First-principles data

B1 magnesium oxide, lithium replacing magnesium neighboring lithium replacing magnesium, charge -1, spin 1/2, about C2v symmetry, nucleus: Mg with 6 O at 2.06 to 2.14 Å, 4.78 Å from the atom with the most spin, mean of 2 alike
functional: HSE06
remark: HSE06, which gave the structure, may spread the hole too far
C_Q(²⁵Mg): -1.61 MHz
EFG asymmetry parameter η: 0.13
Voronoi atomic spin population ρ: 0.000 electrons